First-principles data

Ru₃Pd (P6̄m2) by DFT-r2SCAN -> heat of formation 0.06 eV atom⁻¹